r²SCAN run on Sr4In2N (I41/amd) finished: atomic volume = 30.1 Å³ per atom
an independent-particle absorption spectrum (r2SCAN, shifted to HSE06's gap) run on Cu2ZnGeTe2S2 (Pmn21) finished: calculated absorption onset relative to the band gap = 0.32 eV, Δn(589 nm) = 0.219, n(589 nm) = 3.59
r²SCAN run on Nb2WSi2 (P4/mbm) finished: bulk modulus = 226 GPa
HSE06+D3 run on SiAs4S7 (P-3m1) finished: calculated electronic band gap = 0.54 eV
Boltzmann equation in r2SCAN, with Ta's mass set to 92.9 run on AlTaO4 (C2/m), temperature: 300, mass of: Ta, mass: 92.9 finished: Tr(κ_ph)/3 at room temperature from the phonon Boltzmann equation at the r2SCAN level, with one atomic species assigned a different mass = 18.63 W/(m K), lattice thermal conductivity along the most conductive direction at room temperature (BTE, r2SCAN, atomic mass of one element changed) = 22.43 W/(m K), lattice thermal conductivity along the least conductive direction at room temperature (BTE, r2SCAN, one element's atomic mass modified) = 16.31 W/(m K), κ_L,max/κ_L,min at room temperature (r²SCAN, BTE, mass of one element modified) = 1.38, direction-averaged κ_L at room temperature without isotope scattering (r2SCAN phonon BTE, modified atomic mass for one element) = 18.64 W/(m K), r²SCAN BTE mode-averaged phonon linewidth normalized by frequency at room temperature with mass substitution on one element = 1.31 %
optB86b-vdW run on Hf2TiTe2 (I4/mmm) finished: formation enthalpy = -0.58 eV/atom
r²SCAN run on Cs6Ni5F16 (Cmce) finished: maximum on-site magnetic moment = 1.70 μ_B, saturation magnetization = 0.00 T, energy advantage of parallel spin alignment over the best alternative arrangement = -13 meV per magnetic atom
r²SCAN run on CaAl4 (I4/mmm), (103) surface plane finished: work function = 4.20 eV
AMSET without the carriers' screening of phonons (r2SCAN's bands fitted to HSE06's, with spin-orbit coupling) run on CaBi4O9 (P2/c) finished: Fröhlich scattering fraction for electrons in the impurity-free crystal at 900 K = 98 %, AMSET peak σS² along the most favourable axis divided by σS² along the least favourable axis at equal n-type doping and 900 K = 1.7, n-type PF_max at 900 K (AMSET, best axis) = 2.3 μW/(cm K²), electrical conductivity σ calculated with AMSET for 10¹⁹ cm⁻³ electron doping at 900 K = 2 S/cm, electron mobility at n = 10¹⁹ cm⁻³ and 900 K (AMSET) = 1 cm²/(V s)
HSE06 run on spinel ZnRh2O4 finished: calculated electronic band gap = 2.90 eV [measured: band gap = 2.1 eV (normal spinel, approximate value, ligand-field gap)]
r²SCAN run on Mg2PdIn (F-43m) finished: formation enthalpy = -0.40 eV/atom
r2SCAN+rVV10 run on cubic antiperovskite Mg3SbN finished: highest principal lattice thermal conductivity (LTC) at room temperature from an r2SCAN phonon BTE calculation = 9.13 W/(m K)
r²SCAN run on La3OsSi2 (Pnma) finished: calculated electronic band gap = 0.00 eV
r²SCAN run on ordered Ge0.125Si0.875O2 (Immm) finished: net spin moment = 0.00 μ_B/atom
r²SCAN run on full-Heusler Pd2HfIn, (211) surface plane finished: γ_surf = 1.63 J m-2
Boltzmann equation in r2SCAN run on Mg5CdS6 (C2/m) finished: κ_L anisotropy (max/min) at room temperature from the r²SCAN phonon BTE = 1.15, lattice thermal conductivity along the least conductive direction at room temperature (BTE, r2SCAN) = 4.17 W/(m K), mean relative phonon linewidth at room temperature (BTE, r2SCAN) = 2.39 %, average κ_L (r2SCAN, 300 K) = 4.43 W/(m K)